DFT results

When B5CMg3 (space group P-6m2) (spin-orbit: if heavy) is calculated with r²SCAN with the coupling to phonons, the Sommerfeld coefficient γ (r2SCAN, SOC-corrected where applicable) is 5.01 mJ/(mol K²). We ran DFT-r2SCAN on CrMoP4 (space group Cm) and found that its cell volume per atom is 13.6 Å3/atom. We ran Boltzmann equation in r²SCAN+U on O4RhW (space group Cmmm) (temperature: 300) and found that its mean relative phonon linewidth at 300 K (BTE, r2SCAN+U) is 0.81 % and its wave-like tunneling fraction of the lattice thermal conductivity at 300 K from the Boltzmann transport equation with r2SCAN+U is 0.38 %. We ran DFT-r2SCAN on Au4Zn3Al (space group R-3m) and found that its magnetic moment is 0.00 Bohr magnetons per atom. We ran r²SCAN+U on Al2Ba10Mg2O30OsTa2W3 (space group Immm) and found that its static dielectric constant κ is 31.8. We ran DFT-HSE06 on CuNb2O6 (space group I222) (temperature: 300) and found that its four-phonon scattering fraction for heat-carrying phonons at 300 K (BTE, HSE06) is 8.1 % and its phonon mean free path at 50% cumulative lattice thermal conductivity at 300 K (BTE, HSE06) is 19.6 nm. When Ga2HfIrLi2NbPt (space group R3m) is calculated with HSE06 with spin-orbit coupling, the E_g^dir − E_g (HSE06+SOC) is 0.22 eV. When Zn(C2H3O2)2·2H2O (space group C2/c) (gap: G0W0) is calculated with the Bethe-Salpeter equation (on r²SCAN's bands), the BSE binding energy of the lowest singlet exciton is 3.315 eV, the energy offset ΔE of the lowest optically bright exciton from the lowest singlet state is 1760 meV, the offset above S_1 of the lowest singlet exciton that is not optically dark is 16 meV, the total oscillator strength of the first bright excitonic transition is 0.32 per nm³, the oscillator strength of the first bright exciton along its strongest polarization direction is 1.0 per nm³ and the exciton singlet–triplet splitting is 376.0 meV. When PS2Sc3 (space group Immm) is calculated with DFT-r2SCAN, the theoretical density is 3.52 g cm⁻³, the formation energy with respect to competing phases is -5 meV per atom, the atomization energy per atom is 5.59 eV/atom and the DOS at the Fermi level is 0.42 per eV per atom. We ran r²SCAN+rVV10, without spin-orbit coupling, over all directions on AgAlGeO4 (space group I-4) and found that its conduction-band effective mass is 0.38 m_0. When NpO6W (space group R-3) is calculated with r²SCAN+U, the shear modulus μ is 50 GPa and the modulus of elasticity is 104 GPa. When O2Ti (space group Pbcn) is calculated with DFT-r2SCAN, the calculated Kane parameter E_p for the transition across the lowest direct bandgap is 0.00 eV. When 6R-CaSi2 is calculated with phonons alone in r²SCAN, at 300 K, the electronic mean free path ℓ at T = 300 K calculated with r²SCAN is 21.8 nm. We ran DFT-r2SCAN on SmNiC2 (space group Amm2) and found that its electrical resistivity at 300 K is 65.1 μΩ-cm. We ran DFT-r2SCAN on FeS4V2 (space group C2/m) and found that its enthalpy of formation is -1.04 eV/atom. We ran DFT-r2SCAN on tetragonal Ni3Ta and found that its shear modulus μ is 105 GPa and its modulus of elasticity is 274 GPa.